DFT results

Task: estimate the r²SCAN result for Lu2O2Sb [I4/mmm, #139] (on the lattice of La2SbO2).
Answer: mean distance to the closest neighbouring atom 2.572 angstrom and average of the 4 shortest interatomic distances from the Lu site 2.263 angstrom

Task: estimate the r²SCAN result for In2Al2AsSb3 [P-4m2] (on the lattice of In2Al2PSb3).
Answer: min. optical phonon freq. at Γ (imag. as negative) 45.90 cm-1

Task: estimate the rVV10 result for CuAlCOCl4 [P-1] (-0.5% uniaxial strain along [100]) (remark: without LO-TO splitting).
Answer: highest phonon wavenumber at q = 0 (without LO–TO splitting) 2077 cm-1

Task: estimate the HLE16 result for Cd2HgS4Zn [P-42m, #111].
Answer: calculated bandgap 2.12 eV